First-principles data

In4NPAs2 (P1), S substituting for N, 1 in 4 by GGA-PBE -> lattice parameter a 4.206 Å, lattice parameter b 7.230 Å, unit cell dimension c 7.221 Å, average distance from the impurity site to the 4 nearest atoms 2.723 Å, atomic volume change ΔΩ/Ω0 3.525 %